r2SCAN+U gives Cr2 O6 Ra1 V1 (space group Cmc2₁) (temperature: 300) a share of the heat-carrying phonons' scattering that is by four-phonon collisions at 300 K by the Boltzmann equation in r2SCAN+U of 5.3 % and a free path beyond which half of the heat is carried at 300 K by the Boltzmann equation in r2SCAN+U of 16.8 nm.
r2SCAN+U gives Mg4 O5 V1 (space group R3̄m) (temperature: 300) a share of the heat-carrying phonons' scattering that is by four-phonon collisions at 300 K by the Boltzmann equation in r2SCAN+U of 7.7 % and a free path beyond which half of the heat is carried at 300 K by the Boltzmann equation in r2SCAN+U of 23.8 nm.
r2SCAN+U gives Cr1 Ga1 O6 Te1 (space group P4₂nm) (temperature: 300) a share of the heat-carrying phonons' scattering that is by four-phonon collisions at 300 K by the Boltzmann equation in r2SCAN+U of 3.0 %, a free path beyond which half of the heat is carried at 300 K by the Boltzmann equation in r2SCAN+U of 104.3 nm and a rise in the lattice thermal conductivity in r2SCAN+U at 300 K with one isotope of each element of 2.6 %.
r2SCAN+U predicts that Ir2 O12 Rh1 V3 (space group Imm2) (temperature: 300, grain: 50) has a share of the heat-carrying phonons' scattering that is by four-phonon collisions at 300 K by the Boltzmann equation in r2SCAN+U of 3.2 % and a free path beyond which half of the heat is carried at 300 K by the Boltzmann equation in r2SCAN+U of 255.1 nm.
r2SCAN+U gives Al6 Ni7 O18 Sr1 (space group P1̄) (temperature: 300) a share of the heat-carrying phonons' scattering that is by four-phonon collisions at 300 K by the Boltzmann equation in r2SCAN+U of 4.5 % and a free path beyond which half of the heat is carried at 300 K by the Boltzmann equation in r2SCAN+U of 15.8 nm.
r2SCAN+U predicts that O6 Ta1 V3 (space group R3) (temperature: 300) has a share of the heat-carrying phonons' scattering that is by four-phonon collisions at 300 K by the Boltzmann equation in r2SCAN+U of 2.2 %, a free path beyond which half of the heat is carried at 300 K by the Boltzmann equation in r2SCAN+U of 119.7 nm and a rise in the lattice thermal conductivity in r2SCAN+U at 300 K with one isotope of each element of 0 %.
r2SCAN+U predicts that O4 Ta1 V1 (space group P4₂) (temperature: 300) has a share of the heat-carrying phonons' scattering that is by four-phonon collisions at 300 K by the Boltzmann equation in r2SCAN+U of 5.4 % and a free path beyond which half of the heat is carried at 300 K by the Boltzmann equation in r2SCAN+U of 69.3 nm.
r2SCAN+U gives K2 O9 Ti4 (space group P2₁/m) a share of the heat-carrying phonons' scattering that is by four-phonon collisions at 300 K by the Boltzmann equation in r2SCAN+U of 6.0 %.
r2SCAN+U predicts that CsMnGaF7 (space group C2) (temperature: 300) has a share of the heat-carrying phonons' scattering that is by four-phonon collisions at 300 K by the Boltzmann equation in r2SCAN+U of 16.3 % and a free path beyond which half of the heat is carried at 300 K by the Boltzmann equation in r2SCAN+U of 2.5 nm.
r2SCAN+U gives O7 Si2 V2 (space group P3̄1m) (temperature: 300) a share of the heat-carrying phonons' scattering that is by four-phonon collisions at 300 K by the Boltzmann equation in r2SCAN+U of 7.5 % and a free path beyond which half of the heat is carried at 300 K by the Boltzmann equation in r2SCAN+U of 113.4 nm.
r2SCAN+U predicts that Ni3O4 (space group Cmmm) (temperature: 300) has a share of the heat-carrying phonons' scattering that is by four-phonon collisions at 300 K by the Boltzmann equation in r2SCAN+U of 3.6 % and a free path beyond which half of the heat is carried at 300 K by the Boltzmann equation in r2SCAN+U of 60.8 nm.
r2SCAN+U predicts that Mo1 O4 W1 (space group Cmmm) (temperature: 300) has a share of the heat-carrying phonons' scattering that is by four-phonon collisions at 300 K by the Boltzmann equation in r2SCAN+U of 5.1 % and a free path beyond which half of the heat is carried at 300 K by the Boltzmann equation in r2SCAN+U of 78.2 nm.
r2SCAN+U gives Cu1 O1 (space group P4₂/mmc) (temperature: 300) a share of the heat-carrying phonons' scattering that is by four-phonon collisions at 300 K by the Boltzmann equation in r2SCAN+U of 9.0 %, a free path beyond which half of the heat is carried at 300 K by the Boltzmann equation in r2SCAN+U of 81.2 nm and a rise in the lattice thermal conductivity in r2SCAN+U at 300 K with one isotope of each element of 3.0 %.
r2SCAN+U predicts that Cu1 O2 Pt1 (space group Pmna) (temperature: 300) has a share of the heat-carrying phonons' scattering that is by four-phonon collisions at 300 K by the Boltzmann equation in r2SCAN+U of 14.0 %, a free path beyond which half of the heat is carried at 300 K by the Boltzmann equation in r2SCAN+U of 193.4 nm and a rise in the lattice thermal conductivity in r2SCAN+U at 300 K with one isotope of each element of 2.3 %.
r2SCAN+U predicts that Co1 Mn2 O6 Rb1 (space group P3̄1m) (temperature: 300) has a share of the heat-carrying phonons' scattering that is by four-phonon collisions at 300 K by the Boltzmann equation in r2SCAN+U of 7.7 % and a free path beyond which half of the heat is carried at 300 K by the Boltzmann equation in r2SCAN+U of 36.4 nm.
r2SCAN+U predicts that Fe1 O6 Ra2 W1 (space group I4/mmm) (temperature: 300) has a share of the heat-carrying phonons' scattering that is by four-phonon collisions at 300 K by the Boltzmann equation in r2SCAN+U of 5.8 % and a free path beyond which half of the heat is carried at 300 K by the Boltzmann equation in r2SCAN+U of 35.2 nm.